Formula, Symmetry, Case, Method, Remark, Result
HgIn₂PbCl₄, C2/m, -, GAM, -, hole mass (harmonic mean over directions) 0.807 m_e
MgNbOsGa, F-43m, -, MS1, -, hole mass (harmonic mean over directions) 0.446 m_e
CdBr₂, R-3m, "two-dimensional crystal, 3 layers", DFT (LDA), doubtful, hole mass (harmonic mean over directions) 0.813 m_e
MgAg₂SiTe₃S, Cm, -, DFT-r2SCAN, -, hole mass (harmonic mean over directions) 0.558 m_e; shear modulus (Hill average) 15.03 GPa; Young's modulus (Hill average) 40.71 GPa; energy of mixing from MgAg2SiTe4 and MgAg2SiS4 in the I-42m structure 21.17 meV/atom; Poisson's ratio (Hill average) 0.354; longitudinal speed of sound in a polycrystal 3.659 km/s
Ca₄SnGeTe₆, C2/m, -, vdW-DF2, doubtful, hole mass (harmonic mean over directions) 0.369 m_e
InMnI₃, C2/m, -, DFT-PBEsol, not the ground state, hole mass (harmonic mean over directions) 0.544 m_e; shear modulus (Hill average) 5.11 GPa; Young's modulus (Hill average) 13.23 GPa; largest spin moment on one atom 4.324 μB; Poisson's ratio (Hill average) 0.296; longitudinal speed of sound in a polycrystal 1.907 km/s
SrPb₂I₂Br₄, Pm, -, DFT-HSE06, doubtful, hole mass (harmonic mean over directions) 1.041 m_e
SrNiH₆, R-3m, -, r2SCAN+rVV10, -, hole mass (harmonic mean over directions) 0.518 m_e
Sr₅NbV₃O₁₅, P3m1, -, DFT-r2SCAN, doubtful, hole mass (harmonic mean over directions) 1.645 m_e
Zr₄O₄Te₃S, I4mm, -, r2SCAN+D3(BJ), doubtful, hole mass (harmonic mean over directions) 0.381 m_e
Mg₂NiBr₆, C2/m, "two-dimensional crystal, 2 layers", HSE03, -, hole mass (harmonic mean over directions) 0.793 m_e; largest spin moment on one atom 1.643 μB
Hf₂SSe₃, P2₁/m, -, r2SCAN+D3(BJ), -, hole mass (harmonic mean over directions) 0.288 m_e
As₄TeS₅, Cm, -, vdW-DF-C09, -, hole mass (harmonic mean over directions) 0.468 m_e
Cs3Au2Br, P4/mmm, -, DFT (LDA), -, hole mass (harmonic mean over directions) 0.399 m_e
Hf2Zr3Se10, C2/m, -, r2SCAN+D3(BJ)-ATM, -, hole mass (harmonic mean over directions) 0.563 m_e
MgCdZn₂Se₃S, Cm, -, DFT-PBEsol, -, hole mass (harmonic mean over directions) 0.339 m_e; energy of mixing from MgCdZn2S4 and MgCdZn2Se4 in the R3m structure -6.491 meV/atom
CuCd2InS4, I-42m, -, DFT-PBEsol, doubtful: the gap is so narrow that the bands may be inverted, hole mass (harmonic mean over directions) 0.196 m_e
Cs₂TeI₄, I4/mmm, -, PBEsol+D3(BJ), -, hole mass (harmonic mean over directions) 4.758 m_e
HfZrSn6S16, Cm, -, rev-vdW-DF2, doubtful, hole mass (harmonic mean over directions) 1.097 m_e
ScTeI, Pmmn, -, rVV10, -, hole mass (harmonic mean over directions) 0.331 m_e
Hf₃ZrTi₂S₄Se₈, P1, -, HSE06+D3(BJ), doubtful: the cell may not be fully relaxed, hole mass (harmonic mean over directions) 0.279 m_e
Cs₂CdGeS₂O₂, C2, -, DFT-PBEsol, -, hole mass (harmonic mean over directions) 1.429 m_e
Cs₂SnBr₂Cl₂I₂, Fmmm, -, DFT-PBEsol, doubtful, hole mass (harmonic mean over directions) 0.855 m_e
In3GaTeSe2S, P2/m, -, r2SCAN+D3(BJ), -, hole mass (harmonic mean over directions) 0.255 m_e; energy of mixing from Ga4TeSe2S and In4TeSe2S in the P2/m structure 30.03 meV/atom